Simulation summary

transition-state theory on r2SCAN+rVV10 run on amorphous Si3N4 with 4.3×10¹⁴ cm⁻² NH2 and 4.3×10¹⁴ cm⁻² NH, reaction CH3O3S* + H* → MeSO3H at a full inhibitor layer of methanesulfonic acid (bound by MeSO3H + NH2* → CH3SO3* + NH3; 3.4 per nm²), 1.16 nm² cell (remark: this method missed its lab check on layers' densities and losses; a lower path may exist; its edge-sharing tetrahedra may be unusually reactive; one patch of a glass that a learned potential made; the slab has a lower form) finished: Arrhenius activation energy of the forward reaction (250 °C) = 3.24 eV, log10 of the prefactor of the forward reaction in s⁻¹ (250 °C) = 13.6, log10 of the rate constant of the forward reaction in s⁻¹ (250 °C) = -17.7, log10 of the reverse rate constant in s⁻¹ (250 °C) = 11.8
transition-state theory on HSE06-D3(BJ)//r2SCAN+rVV10 run on a-Al2O3 (7.2 OH/nm²), reaction C6H6O3P* + H* → C6H6 + HO3P* at a full inhibitor layer of phenylphosphonic acid (bound by PhPO3H2 + OH* → PC6H6O3* + H2O; 3.6 per nm²), 1.11 nm² cell (remark: r2SCAN+rVV10 missed its lab check on layers' densities and losses; a higher saddle may lie on the way; one patch of a glass that a learned potential made; the slab has a lower form) finished: Arrhenius activation energy of the forward reaction (250 °C) = 2.69 eV, log10 of the rate constant of the forward reaction in s⁻¹ (250 °C) = -12.7, log10 of the reverse rate constant in s⁻¹ (250 °C) = -17.9
transition-state theory on HSE06-D3(BJ)//r2SCAN+rVV10 run on model native oxide of Cu: Cu2O(100), bridging OH coverage 5.6 per nm², reaction C6H6N* + H* → aniline at a full inhibitor layer of aniline (bound by aniline + OH* → C6H6N* + H2O; 4.2 per nm²), 1.43 nm² cell (remark: r2SCAN+rVV10 missed its lab check on layers' densities and losses; a higher saddle may lie on the way) finished: Arrhenius activation energy of the forward reaction (250 °C) = 1.96 eV, log10 of the rate constant of the forward reaction in s⁻¹ (250 °C) = -5.8
transition-state theory on r2SCAN+rVV10 run on bare W(110), reaction C3H7Si* → C3H7* + Si* at a full inhibitor layer of trichloro(propyl)silane (bound by Si(nPr)Cl3 → SiC3H7* + 3 Cl*; 1.3 per nm²), 1.48 nm² cell (remark: this method missed its lab check on layers' densities and losses) finished: Arrhenius activation energy of the forward reaction (250 °C) = 1.54 eV, log10 of the prefactor of the forward reaction in s⁻¹ (250 °C) = 13.3, log10 of the rate constant of the forward reaction in s⁻¹ (250 °C) = -1.5, log10 of the forward rate per site in s⁻¹, ignoring the reverse reaction (250 °C) = -1.5